First-principles data

Within r2SCAN meta-GGA, V10TiZr (space group C2/m, #12) is found to have a cell parameter a of 8.863 Å, a length of lattice vector b of 6.109 Å, a c-axis length of 6.741 Å, a mass density of 6.252 g cm⁻³, an average nearest-neighbor distance of 2.516 Å and a β angle of the conventional unit cell of 109.3 degrees.

CdPb2S2Se (space group P-3m1, #164) was studied in r2SCAN meta-GGA, where its cell parameter a equals 4.146 Å, its c-axis length equals 10.19 Å, its mass density equals 7.336 g cm⁻³, its average nearest-neighbor distance equals 2.897 Å, its minimum first-shell coordination distance d_min of Cd equals 2.794 Å and its maximum distance from Cd to its first-shell neighbors equals 2.794 Å.

Zn2MgSe3 (space group I-4m2, #119) was studied in r2SCAN meta-GGA, where its cell parameter a equals 4.065 Å, its c-axis length equals 17.32 Å, its mass density equals 4.549 g cm⁻³, its average nearest-neighbor distance equals 2.479 Å, its minimum first-shell coordination distance d_min of Mg equals 2.551 Å and its maximum distance from Mg to its first-shell neighbors equals 2.551 Å.

Pt3TeS2Se3 (space group Cm, #8) ([010] axis strained uniaxially by -2%) was studied in r2SCAN+D3(BJ), where its cell parameter a equals 12.49 Å, its length of lattice vector b equals 3.646 Å, its c-axis length equals 8.477 Å, its mass density equals 8.838 g cm⁻³, its average nearest-neighbor distance equals 2.469 Å and its minimum first-shell coordination distance d_min of S equals 2.390 Å.

Within HSE06 hybrid DFT, GaInPSb (space group Pmm2, #25) ([100] axis strained uniaxially by +3%) is found to have a cell parameter a of 4.353 Å, a length of lattice vector b of 4.248 Å, a c-axis length of 11.90 Å, a mass density of 5.092 g cm⁻³, an average nearest-neighbor distance of 2.579 Å and a minimum first-shell coordination distance d_min of Sb of 2.629 Å.

Within r2SCAN meta-GGA, PdPt2Fe3 (space group P4/mmm, #123) is found to have a cell parameter a of 2.728 Å, a c-axis length of 11.17 Å, a mass density of 13.27 g cm⁻³, an average nearest-neighbor distance of 2.677 Å and an average bond length from Pd to its 12 closest atoms of 2.697 Å.

Within r2SCAN meta-GGA, In3Zn3Co3Zr2Hf (space group Imm2, #44) (biaxial ε∥ = +1.5%, (001) plane) is found to have a cell parameter a of 4.564 Å, a length of lattice vector b of 13.68 Å, a c-axis length of 6.221 Å, a mass density of 9.218 g cm⁻³, an average nearest-neighbor distance of 2.744 Å and a minimum first-shell coordination distance d_min of Hf of 2.728 Å.

Within r2SCAN meta-GGA, CdPtW (space group P4/nmm, #129) (biaxial ε∥ = +1.5%, (001) plane) is found to have a cell parameter a of 2.842 Å, a c-axis length of 12.75 Å, a mass density of 15.84 g cm⁻³, an average nearest-neighbor distance of 2.768 Å, a minimum first-shell coordination distance d_min of Cd of 2.842 Å and a maximum distance from Cd to its first-shell neighbors of 3.260 Å.

In4AlP5 (space group I-4m2) was studied in r2SCAN meta-GGA, where its cell parameter a equals 4.113 Å, its c-axis length equals 29.10 Å, its mass density equals 4.326 g cm⁻³ and its average nearest-neighbor distance equals 2.505 Å.

ScGeSbTe4 (space group R3m) was studied in r2SCAN+rVV10, where its cell parameter a equals 4.173 Å, its c-axis length equals 41.92 Å, its mass density equals 5.909 g cm⁻³, its average nearest-neighbor distance equals 2.895 Å, its minimum first-shell coordination distance d_min of Ge equals 2.810 Å and its maximum distance from Ge to its first-shell neighbors equals 2.810 Å.

Ir2MoTi3 (space group Cmmm, #65) was studied in r2SCAN meta-GGA, where its cell parameter a equals 4.399 Å, its length of lattice vector b equals 13.15 Å, its c-axis length equals 3.104 Å, its mass density equals 11.54 g cm⁻³, its average nearest-neighbor distance equals 2.670 Å and its minimum first-shell coordination distance d_min of Ti equals 2.649 Å.

SnCaS2 (space group P4/mmm, #123) was studied in r2SCAN meta-GGA, where its cell parameter a equals 4.073 Å, its c-axis length equals 5.755 Å, its mass density equals 3.878 g cm⁻³, its average nearest-neighbor distance equals 2.877 Å, its minimum first-shell coordination distance d_min of S equals 2.877 Å and its maximum distance from S to its first-shell neighbors equals 2.880 Å.

Within DFT (PBEsol), BiLu2SbO6 (space group R3, #146) (biaxial ε∥ = -1%, (0001) plane) is found to have a cell parameter a of 5.905 Å, a c-axis length of 14.97 Å, a mass density of 8.559 g cm⁻³, an average nearest-neighbor distance of 2.118 Å, a minimum first-shell coordination distance d_min of Sb of 2.078 Å and a maximum distance from Sb to its first-shell neighbors of 2.078 Å.

RuTe5 (space group Cmmm, #65) (1.5 GPa) was studied in r2SCAN+rVV10, where its cell parameter a equals 4.012 Å, its length of lattice vector b equals 13.96 Å, its c-axis length equals 5.834 Å, its mass density equals 7.513 g cm⁻³, its average nearest-neighbor distance equals 2.804 Å and its Ru-site bond length averaged over the 6 nearest neighbours equals 2.740 Å.

SrLa2SnO6 (space group R-3) was studied in r2SCAN meta-GGA, where its cell parameter a equals 6.122 Å, its c-axis length equals 14.45 Å, its mass density equals 6.162 g cm⁻³, its average nearest-neighbor distance equals 2.173 Å, its minimum first-shell coordination distance d_min of Sr equals 2.458 Å and its maximum distance from Sr to its first-shell neighbors equals 2.458 Å.

ZnHgSe2 (space group P63mc, #186) was studied in r2SCAN meta-GGA, where its cell parameter a equals 4.164 Å, its c-axis length equals 13.84 Å, its mass density equals 6.775 g cm⁻³ and its average nearest-neighbor distance equals 2.512 Å.

Within DFT (PBEsol), Pd (space group Cmcm, #63) is found to have a cell parameter a of 2.737 Å, a length of lattice vector b of 4.730 Å, a c-axis length of 9.011 Å, a mass density of 12.12 g cm⁻³, an average nearest-neighbor distance of 2.732 Å and an average bond length from Pd to its 12 closest atoms of 2.742 Å. Experimentally, Pd (Fm-3m) has a density of 12.02 g/cm³ (wrought metal).

Within r2SCAN meta-GGA, Ge5SSe2Te2 (space group R3m) (-1% biaxial strain in the (0001) plane) is found to have a cell parameter a of 3.964 Å, a c-axis length of 54.57 Å, a mass density of 5.424 g cm⁻³, an average nearest-neighbor distance of 2.667 Å, a minimum first-shell coordination distance d_min of Te of 2.754 Å and a maximum distance from Te to its first-shell neighbors of 3.323 Å.

NiPt2Fe (space group P4/mmm, #123) was studied in r2SCAN meta-GGA, where its cell parameter a equals 3.855 Å, its c-axis length equals 3.641 Å, its mass density equals 15.49 g cm⁻³, its average nearest-neighbor distance equals 2.651 Å, its minimum first-shell coordination distance d_min of Ni equals 2.651 Å and its maximum distance from Ni to its first-shell neighbors equals 2.726 Å. Measurements on it find a = 3.871, c = 3.635 Å (ferronickelplatinum) and a density of 15.39 g/cm³ (ferronickelplatinum).

Within r2SCAN meta-GGA, Ga2Ni2MgLa (space group P-3m1, #164) (3 GPa) is found to have a cell parameter a of 4.163 Å, a c-axis length of 6.974 Å, a mass density of 6.665 g cm⁻³, an average nearest-neighbor distance of 2.588 Å, a minimum first-shell coordination distance d_min of Ga of 2.444 Å and a maximum distance from Ga to its first-shell neighbors of 2.445 Å.

Within r2SCAN meta-GGA, wurtzite MgSe (space group P63mc, #186) ([11-20] axis strained uniaxially by +0.75%) is found to have a cell parameter a of 4.214 Å, a c-axis length of 6.792 Å, a mass density of 3.267 g cm⁻³, an average nearest-neighbor distance of 2.571 Å, a minimum first-shell coordination distance d_min of Se of 2.571 Å and a maximum distance from Se to its first-shell neighbors of 2.578 Å. In experiments on unstrained MgSe (hexagonal, P63mc), a = 4.145, c = 6.723 Å. In experiments on unstrained MgSe (phase not stated), the density is 4.21 g/cm³.

Within r2SCAN+D3(BJ), Sb3AsS2Se4 (space group Cm) is found to have a cell parameter a of 19.16 Å, a length of lattice vector b of 3.905 Å, a c-axis length of 6.872 Å, a mass density of 5.336 g cm⁻³, an average nearest-neighbor distance of 2.642 Å and a β angle of the conventional unit cell of 96.94 degrees.

Within r2SCAN meta-GGA, Ga3In2As3Sb2 (space group R3m, #160) is found to have a cell parameter a of 4.263 Å, a c-axis length of 52.50 Å, a mass density of 5.469 g cm⁻³ and an average nearest-neighbor distance of 2.555 Å.

Within r2SCAN meta-GGA, Ga3BN3P (space group P3m1) is found to have a cell parameter a of 3.184 Å, a c-axis length of 10.55 Å, a mass density of 5.250 g cm⁻³ and an average nearest-neighbor distance of 1.861 Å.